Calculated properties

At the DFT-r2SCAN level, a stack of amorphous SiO2 between W(110) electrodes with 1.8 extra O atoms/nm² (interface no. 1) (remark: one small model of the interface) shows an areal density of W-O bonds from electrode to oxide of 16.7 per nm², a mean length of W-O bonds from electrode to oxide of 2.20 Å, an areal density of W-Si bonds from electrode to oxide of 3.5 per nm² and a mean length of W-Si bonds from electrode to oxide of 2.57 Å.